According to r2SCAN+rVV10, monoclinic Ta₂N₃F [#12] (partner: Cu(001)) has a work of adhesion to Cu(001) (r2SCAN+rVV10) of 0.36 J/m², a wetting ratio W_ad/2γ with Cu(001) (r²SCAN+rVV10) of 0.09 and a Cu(001) interface energy σ_int from r2SCAN+rVV10 of 2.21 J/m².